Task: estimate the DFT-PBEsol result for ⅔ H + ⅓ I on Si(111) at −1.6% strain.
Answer: energy of grafting -0.270 eV per site

Task: estimate the DFT-PBEsol result for ⅓ As + ⅓ CN + ⅓ P on Ge(111) at +0.5% strain.
Answer: energy of grafting 0.298 eV per site

Q: What does DFT-PBEsol give for CN/3C-SiC(111) (C face, ε = +1%)?
A: The energy of grafting is 0.820 eV per site.